According to HSE, Bi3Cd2MnS6 (C2/m) (remark: not the ground state) has a density of states within about 0.4 eV of the Fermi level of 0.298 states/eV per atom, a spin polarisation near the Fermi level of 11.96 % and a largest spin moment on one atom of 3.508 μB.
At the LDA level, Pt3Ti2S3Se7 (P3m1) shows a density of states within about 0.4 eV of the Fermi level of 0.291 states/eV per atom.